First-principles data

According to HSE06@PBE, cubic SnOS (space group P213) has a calculated bandgap energy of 0.89 eV.

At the MACE-MPA-0 (machine-learned potential) level, rhombohedral ZnPbSeTe (space group R3m) shows a stiffness matrix element C11 of 50.42 GPa, a stiffness matrix element C12 of 21.44 GPa, a stiffness matrix element C13 of 12.80 GPa, a stiffness matrix element C33 of 30.96 GPa and a stiffness matrix element C44 of -0.03 GPa.